GGA-PBEsol run on Ti2Co2In (P4/mbm) finished: volume = 14 Å³ per atom
rVV10 run on ScBi2Te4 (R-3m) finished: volume = 34 Å³ per atom